First-principles data

HSE06@PBE predicts that AlO6Sr2Ta (space group P4/mmm, tetragonal) (under 4 GPa pressure) has a calculated minimum direct band gap of 3.509 eV.
GW (G₀W₀@PBE) gives AlO3Sc (space group R3m, rhombohedral) (+2% [11-20] uniaxial strain) a calculated minimum direct band gap of 6.349 eV.